Computed values

- low-density non-crystalline InGaZnO4 (mass density 5.24 g/cm³), Zn atom (neighbours O at 1.92, 2.03 and 2.24 Å; H at 1.67 Å; nearest metal Zn at 2.88 Å; 1.67 Å from the defect) at an O vacancy holding one H (charge -1; as H on metal; the missing O was bonded to 2 In and 2 Zn; nearest metals In at 1.5 Å, In at 2.1 Å, Zn at 2.5 Å, Zn at 2.6 Å and Ga at 3.9 Å): r²SCAN (remark: such values missed their lab check; a learned potential made the glass; metals trap two of the electrons, and in HSE06 such forms are almost never as stable as charge +1) C_Q(⁶⁷Zn) 24.2 MHz, asymmetry parameter of the nuclear quadrupole interaction 0.36